First-principles data

Task: estimate the r²SCAN+rVV10 result for CaCl2O2Pb2 (C2/m, No. 12).
Answer: electron m* at 6° relative to the a axis 0.36 m_0, me*[010] 0.53 m_0 and effective electron mass at 6° to the ab-plane normal 0.99 m_0